Mn2AuS4 (Fd-3m, #227) | r2SCAN meta-GGA | mean Bader charge (Mn): 1.34 e | mean Bader charge (Au): 0.28 e | mean Bader charge (S): -0.74 e
Hf4NSe5 (C2/m, #12) | r2SCAN meta-GGA | mean Bader charge (Hf): 1.88 e | mean Bader charge (N): -2.06 e | mean Bader charge (Se): -1.09 e
LaPtSn2 (Immm, #71) | r2SCAN meta-GGA | mean Bader charge (La): 1.52 e | mean Bader charge (Pt): -1.46 e | mean Bader charge (Sn): -0.03 e
CaLa2Rh4Ga3 (P-4m2, #115) | r2SCAN meta-GGA | mean Bader charge (Ca): 1.22 e | mean Bader charge (La): 1.57 e | mean Bader charge (Rh): -1.11 e | mean Bader charge (Ga): 0.02 e
SrBeAsF (P4/nmm, #129) | r2SCAN meta-GGA | mean Bader charge (Sr): 1.60 e | mean Bader charge (Be): 1.57 e | mean Bader charge (As): -2.31 e | mean Bader charge (F): -0.86 e
Hf4NiRu3 (Pmmm) | r2SCAN meta-GGA | mean Bader charge (Hf): 1.53 e | mean Bader charge (Ni): -1.14 e | mean Bader charge (Ru): -1.66 e
PbCo(SeO4)2 (C2/m, #12) | r²SCAN+U | mean Bader charge (Pb): 1.58 e | mean Bader charge (Co): 1.52 e | mean Bader charge (Se): 2.97 e | mean Bader charge (O): -1.13 e
Y2Sc2Sn2O (I4/mmm, #139) | r2SCAN meta-GGA | mean Bader charge (Y): 1.58 e | mean Bader charge (Sc): 1.48 e | mean Bader charge (Sn): -2.30 e | mean Bader charge (O): -1.52 e
Ca8Rh3Ag2 (Cmmm) | r2SCAN meta-GGA | mean Bader charge (Ca): 1.24 e | mean Bader charge (Rh): -2.10 e | mean Bader charge (Ag): -1.81 e
LiLaTh2N4 (Cmcm, #63) | r2SCAN meta-GGA | mean Bader charge (Li): 0.84 e | mean Bader charge (La): 1.88 e | mean Bader charge (Th): 2.35 e | mean Bader charge (N): -1.85 e
BaSr2CaPd (P4/mmm, #123) | r2SCAN meta-GGA | mean Bader charge (Ba): 0.40 e | mean Bader charge (Sr): 0.97 e | mean Bader charge (Ca): 0.81 e | mean Bader charge (Pd): -3.02 e
MnPd5Au2 (I4/mmm, #139) | r2SCAN meta-GGA | mean Bader charge (Mn): 1.04 e | mean Bader charge (Pd): -0.08 e | mean Bader charge (Au): -0.31 e
Sr2CuAu3Ge4 (P-4m2, #115) | r2SCAN meta-GGA | mean Bader charge (Sr): 1.43 e | mean Bader charge (Cu): -0.06 e | mean Bader charge (Au): -0.93 e | mean Bader charge (Ge): 0.00 e
Fe2Pt2Cu (C2/m, #12) | r2SCAN meta-GGA | mean Bader charge (Fe): 0.72 e | mean Bader charge (Pt): -0.82 e | mean Bader charge (Cu): 0.19 e
Rb4PbU3S12 (Im-3m, #229) | r²SCAN+rVV10 | mean Bader charge (Rb): 0.85 e | mean Bader charge (Pb): 1.15 e | mean Bader charge (U): 2.15 e | mean Bader charge (S): -0.92 e
Ca5AuSn4 (P4/mmm) | r2SCAN meta-GGA | mean Bader charge (Ca): 1.33 e | mean Bader charge (Au): -1.40 e | mean Bader charge (Sn): -1.32 e
Cu2Zn3Ga (C2/m) | r2SCAN meta-GGA | mean Bader charge (Cu): -0.25 e | mean Bader charge (Zn): 0.14 e | mean Bader charge (Ga): 0.09 e
RbLiZn2O3 (P42/mnm, #136) | r2SCAN meta-GGA | mean Bader charge (Rb): 0.82 e | mean Bader charge (Li): 0.88 e | mean Bader charge (Zn): 1.22 e | mean Bader charge (O): -1.38 e
Tl2Ag2PuSe4 (C2/m, #12) | r²SCAN+rVV10 | mean Bader charge (Tl): 0.57 e | mean Bader charge (Ag): 0.23 e | mean Bader charge (Pu): 1.77 e | mean Bader charge (Se): -0.85 e
Sc2Co21B6 (Fm-3m) | r2SCAN meta-GGA | mean Bader charge (Sc): 1.53 e | mean Bader charge (Co): 0.01 e | mean Bader charge (B): -0.56 e
alpha-triniobium octabromide | r²SCAN+rVV10 | mean Bader charge (Nb): 1.44 e | mean Bader charge (Br): -0.54 e
CaCu4Sb2 (R-3m, #166) | r2SCAN meta-GGA | mean Bader charge (Ca): 1.38 e | mean Bader charge (Cu): 0.01 e | mean Bader charge (Sb): -0.72 e
CoSbAs (P21/c) | r2SCAN meta-GGA | mean Bader charge (Co): -0.05 e | mean Bader charge (Sb): 0.31 e | mean Bader charge (As): -0.26 e
C12H20Cl2N2O2Pd (P21, #4) | r²SCAN+rVV10 | mean Bader charge (N): -1.18 e | mean Bader charge (H): 0.04 e | mean Bader charge (Pd): 0.78 e | mean Bader charge (C): 0.35 e | mean Bader charge (O): -1.10 e | mean Bader charge (Cl): -0.56 e
La12Y3Sc (P4/mmm, #123) | r2SCAN meta-GGA | mean Bader charge (La): 0.01 e | mean Bader charge (Y): 0.03 e | mean Bader charge (Sc): -0.22 e
Y3Rh4Zn (P4/mmm, #123) | r2SCAN meta-GGA | mean Bader charge (Y): 1.60 e | mean Bader charge (Rh): -1.27 e | mean Bader charge (Zn): 0.30 e
SrAg2F8 (I422, #97) | r2SCAN meta-GGA | mean Bader charge (Ag): 1.55 e | mean Bader charge (Sr): 1.76 e | mean Bader charge (F): -0.61 e
Ca2LaMn4AmO12 (Pm, #6) | r²SCAN+U | mean Bader charge (Ca): 1.61 e | mean Bader charge (La): 2.15 e | mean Bader charge (Mn): 1.89 e | mean Bader charge (Am): 2.17 e | mean Bader charge (O): -1.26 e
Pd14CuGa (Amm2, #38) | r2SCAN meta-GGA | mean Bader charge (Pd): -0.07 e | mean Bader charge (Cu): 0.27 e | mean Bader charge (Ga): 0.69 e
Rb3La2SmS6 (C2/m, #12) | r²SCAN+rVV10 | mean Bader charge (Rb): 0.80 e | mean Bader charge (La): 1.92 e | mean Bader charge (Sm): 1.96 e | mean Bader charge (S): -1.37 e
CoNi2Be3 (Cmmm, #65) | r2SCAN meta-GGA | mean Bader charge (Co): -1.80 e | mean Bader charge (Ni): -1.45 e | mean Bader charge (Be): 1.57 e
Pd15Zn4Bi (P4/mmm, #123) | r2SCAN meta-GGA | mean Bader charge (Pd): -0.20 e | mean Bader charge (Zn): 0.57 e | mean Bader charge (Bi): 0.72 e